Simulation summary

DD-PBE0 on HSE06 geometries predicts that a nearest-neighbor Cu<sub>i</sub>–Al<sub>Si</sub> pair in quartz (silicon(IV) oxide) (space group #154) (charge -1, spin 1/2, about C2 symmetry, nucleus: O with 2 Si at 1.59 to 1.65 Å, 3.54 Å from the atom with the most spin, mean of 2 alike) (remark: this charge is never the stable one) has an isotropic ¹⁷O HFCC of -11.3 MHz, an anisotropic ¹⁷O hyperfine coupling constant b (A∥ = a + 2b) of -1.97 MHz, an oxygen-17 quadrupole coupling constant (QCC) of -5.58 MHz and a local spin population from Voronoi analysis of 0.013 electrons. r2SCAN on HSE06 geometries predicts that Fe<sub>i</sub> in monoclinic hafnium(IV) oxide (charge 0, spin 1, about C1 symmetry, nucleus: O with 1 Fe at 2.04 Å and 4 Hf at 2.16 to 2.32 Å, 2.04 Å from the atom with the most spin) (remark: in a test radical the isotropic part was over 25% off the all-electron value) has an isotropic ¹⁷O HFCC of -9.46 MHz and an anisotropic ¹⁷O hyperfine coupling constant b (A∥ = a + 2b) of -0.91 MHz.